Calculated properties

compound	space group	system	functional	remark	result	expt.
unsupported (001) nanosheet comprising 2 cationic layers of orthorhombic Pca21-HfO2	-	polar axis: c, substitution: O → 2 F, substitutions per face per cell: 2, cell area: 26 Å², face labels: by as-cut polarization	r2SCAN+rVV10	not checked against measurements; the film left that phase as it relaxed, and what it became depends on the search	excess stress per surface in the direction of the 5.01 Å cell edge (positive values tensile) -0.49 N/m; excess stress per surface transverse to the 5.01 Å cell edge (positive values tensile) -1.60 N/m; magnitude of the shear component of the excess stress per face along the 5.01 Å axis 0.01 N/m	-
cubic InP	F-43m	antimony substitutional on indium	HSE06	-	emission FWHM at room temperature for hole capture in charge state +1 0.32 eV	-
5-atom Cu cluster on bare bixbyite In2O3(111)	-	most stable flat-lying geometry	r2SCAN+rVV10	-	smallest Cu-Cu separation within the cluster 2.33 angstrom; shortest bond length to surface O 1.86 angstrom; sum of the Bader charges of the cluster atoms 0.75 e; Σm_Hirshfeld over the cluster atoms (spin only) 0.0 Bohr magnetons; cluster–substrate binding energy excluding the relaxation of the detached cluster (positive = bound) 6.00 eV	-
gas-phase InCl3⁺ production via e⁻ + InCl3(NH3) → InCl3⁺ + NH3 + 2e⁻	-	-	PBE0-D3(BJ)//ωB97X-D3(BJ)	not checked against measurements	minimum energy thermochemically required for the reaction at 0 K 12.05 eV	-
first transition state in the aqueous cleavage of the Si-N bond of Si(NHSiH3)2(OH)-NHSiH3 (a cluster model of silicon nitride) by F⁻ with NH4⁺	-	3 further explicit waters, etchant at 1 mol/L, its parts already together, associative path; at this point: Si-F forms	B3LYP-D4/C-PCM	-	Si-N bond distance (bond to the leaving group) 1.849 angstrom; magnitude of the imaginary vibrational frequency 51 1/cm; length of the partially formed Si-F bond 2.571 angstrom; ∠(incoming group···central atom–leaving group) 72 degrees	-
4H-SiC	P6_3mc	nitrogen–hydrogen defect pair (N(C)–H(i)), 4H polytype, charge 0, on the C site with 4 Si at 1.89 Å, atom: Si with 1 H at 1.66 Å, 3 C at 1.89 to 1.96 Å and 1 N at 1.93 Å, 1.7 Å from the defect	r2SCAN ΔSCF	such values missed their lab check; the frozen core may make Si's shifts 10 to 20% too large	Si 2p BE shift referenced to the same crystallographic site in the pristine host 0.44 eV; Si 2p core-level binding energy shift relative to the average over Si sites in the perfect crystal 0.46 eV; initial-state component of the silicon 2p XPS chemical shift, referenced to the same crystallographic site in the defect-free host 0.49 eV; screening contribution to the Si 2p binding-energy shift with respect to the corresponding site in the pristine crystal -0.05 eV	-
MoSi2	I4/mmm	dissolved Pt, rich limits set by the pure elements or spontaneous vacancies, ignoring other compounds	optB86b-vdW on r2SCAN geometries	the same calculation in r2SCAN missed its lab check; may not be converged with the cell's size; this route is in doubt	Q (V_Mo mechanism, equilibrium, Mo-rich, from the most stable site) 9.74 eV; equilibrium activation energy for diffusion by the Si vacancy mechanism, relative to its most stable site (Mo-rich limit) 2.15 eV; equilibrium activation energy for diffusion by the Mo vacancy mechanism, relative to its most stable site (Si-rich limit) 7.82 eV; Q (V_Si mechanism, equilibrium, Si-rich, from the most stable site) 4.36 eV	-
O vacancy with added 2 F near the interface of Al2O3 on Al0.25Ga0.75N(0001)	-	a-Al2O3/Al0.25Ga0.75N(000-1) N-face, interface 2, 1.1 Å into the a-Al2O3	HSE06	one site in one model; a nearby site is lower; a lower state of another sort isn't counted; a lower structure may be missing; not checked against measurements	binding energy (positive if bound) relative to 2 free F atoms (Fermi level at the VBM of Al0.25Ga0.75N) 6.88 eV	-
hydroxylated m-ZrO2(-111) (4.5 bridging OH nm⁻²) after exchange of 0.8 OH nm⁻² for Cl	-	A = 1.33 nm² per surface cell	r2SCAN+rVV10	-	⟨q_Bader⟩, added Cl, CN_Zr = 1 -0.75 e; mean Cl-Zr bond distance for added Cl coordinated to 1 Zr 2.606 angstrom	-
an O vacancy with added N near the interface of amorphous Al2O3 on amorphous InGaZnO4	-	2.0 Å into the amorphous Al2O3 from interface 2	r2SCAN	one site in one model; a lower structure may be missing; not checked against measurements	N binding energy with EF at the conduction band edge of a-InGaZnO4 (free-atom reference, positive = bound) 2.78 eV	-
Hf0.5Zr0.5O2 with the monoclinic P21/c structure, Be acceptors on 3.12% of the cation sublattice, O-site vacancies (1.56%) providing charge compensation	-	εxx = εyy = +2% referred to the polar phase's (111) plane, this phase's own lowest-energy orientation, one SQS realization, Zr16Hf15BeO63	LDA	not checked against measurements	smallest pseudocubic lattice constant 4.905 angstrom; intermediate-length cell edge in the pseudocubic setting 5.063 angstrom; longest edge of the pseudocubic cell 5.275 angstrom	-
La on the Hf sublattice paired with a missing O atom at the 180° ferroelectric domain wall on (100) in polar orthorhombic (Pca2₁) HfO2	-	with the tetragonal pattern reversed and the polar layers in register, charge +1, defect at (0, 0, 0) and (-0.25, -0.25, -0.25) of the non-polar parent's cell, 3-fold O site, one defect per 51 Å² of wall	r2SCAN+rVV10	the defect changes its form as the wall passes	minimum La bond length in the lower-energy domain 2.29 angstrom; net Bader charge of La in the lower-energy domain 2.14 e	-
reaction CH* → C* + H* on Ni-terminated δ-Ni2Si(100) (axes b < a < c)	-	-	rev-vdW-DF2	not checked against measurements	ΔEr (each adsorbed species calculated separately) 0.66 eV	-
hydrated C4H5NO4²⁻ ion in solution	-	singlet; ligand, in any protonation state: iminodiacetate	ωB97M-V/SMD//B3LYP-D4 with 12 explicit outer waters	a structure keeps a stray imaginary mode	mean total outer-water charge ⟨Q_IAO⟩ -0.74 e	-
amorphous Si2N2O	-	reaction Si-N + H2O → Si-OH + H-N of one molecule with one Si-N bond, at one 1.87 Å bond picked for a low product, with the attacked Si bonded to 1 O and 3 N, and the leaving N to 3 Si at angles of 89° and 153° to the bond	r2SCAN+rVV10	a learned potential made the glass	computed HOMO–LUMO gap at Γ of the initial molecule-free cell 3.21 eV; computed supercell band gap at Γ with the unreacted molecule nearby 3.19 eV; computed Γ–Γ gap of the periodic cell in the product configuration 3.33 eV	-
H-terminated GaN(0001) apart from the reaction site	-	reaction NH2* + H* → NH* + H2(g) (elimination from an adsorbed fragment; the group's H leaves with the other site's H) at two neighbouring top atoms (Ga-NH2 and Ga-H), fractional H surface coverage 0.75, slab supercell with 1.05 nm² surface area per side	HSE06-D3(BJ)//r2SCAN+rVV10	not checked against measurements; the surface rearranged as it relaxed	E_rxn to fully separated products 1.56 eV; energy change of reaction up to the adsorbed products 1.33 eV; desorption energy E_des (gaseous product) 0.23 eV	-
the gas-phase ion-pair formation e⁻ + PMe2(NCO) → PMe2⁺ + NCO⁻ + e⁻	-	-	r2SCAN-D4//ωB97X-D3(BJ)	not checked against measurements	minimum energy thermochemically required for the reaction at 0 K 8.39 eV	-
the aqueous cleavage of the In-O bond of In(OH)2(H2O)-OGa(OH)2(H2O) (a cluster model of an oxide of In, Ga, Zn or Sn, such as IGZO or ITO) by HF	-	3 further explicit waters, etchant at 1 mol/L, a path on which the metal first binds the new group	r2SCAN-D4/SMD//B3LYP-D4	this method missed its lab check; the change with temperature is unreliable; the metal has fewer neighbors than in many solids, so may react far more easily than its film; the metal may hold too few waters; ωB97M-V's barriers on metals are below measured ones; forms with a further bridge, which can be much lower, were left out	log10 of the reaction rate per bond in 1/s from the Eyring equation at 80 °C with 1 M etchant 7.0	-
fluorite-type PtSn2	-	-	RPBE	-	lattice parameter along the a axis 6.604 angstrom	a = 6.43 Å (fluorite type (C1), 298 K)
wurtzite AlN	P63mc	Ir on Al's site, charge +2, no free-carrier scattering, 1e20 defects/cm³	HSE06 (partly with r2SCAN force constants) + T-matrix and Boltzmann transport	the same calculation in r2SCAN missed its lab check on dopants that give free carriers; the defect's scattering is probably a little low; from a small supercell, whose images affect the defect strongly	in-plane (⊥ c) lattice thermal conductivity at room temperature 96.5 W/(m·K); lattice contribution to the thermal conductivity in the c direction at room temperature 99.7 W/(m·K)	-
amorphous mixed oxide of indium, gallium and zinc in the atomic proportions 2:1:2	-	Zn atom (bonded to 4 O; 2.79 Å from the defect) at interstitial H (charge -1; as a hydroxyl; nearest metals In at 2.6 Å, In at 2.6 Å, Zn at 2.7 Å, Zn at 2.8 Å and Zn at 3.0 Å)	LAK on r2SCAN geometries	such values missed their lab check; a learned potential made the glass; it may ionize in a larger cell; metals trap two of the electrons, and in HSE06 such forms are almost never as stable as charge +1; includes a lasting rearrangement of the glass	C_Q (e²qQ/h) of ⁶⁷Zn 42.3 MHz	-
H-transfer step from adsorbed CH3CH2CH2CH3 to the Ru(10-11) surface, CH3CH2CH2CH3* → CH3CH2CH2CH2* + H*	-	-	r2SCAN+rVV10//rev-vdW-DF2	the same calculation in rev-vdW-DF2 missed its lab check	ETS − EIS, with the adsorbed reactant as initial state 0.56 eV; transition-state energy referenced to the vapor-phase reactant -0.23 eV	-
gaseous di-sec-butylamine (HNsBu2)	-	N atom (bonded to H and 2 C), gas phase, single molecule	r2SCAN+rVV10	-	length of the N–H bond 1.01 angstrom; smallest bonded N–C distance 1.46 angstrom; longest N–C bond length 1.47 angstrom	-
Cu atom inserted into amorphous HfO2	-	defect charge +1, ensemble average over cells	r2SCAN	not checked against measurements; a learned potential made the glass; a lower path may be missing	energy barrier to migrate 10 Å from the most stable site 2.33 eV	-